## Si5TeO12 (C2)
r2SCAN results
enthalpy of formation: -2.61 eV/atom

## Np2MoO7 (Cmcm)
r2SCAN results
calculated VBM–CBM gap: 0.86 eV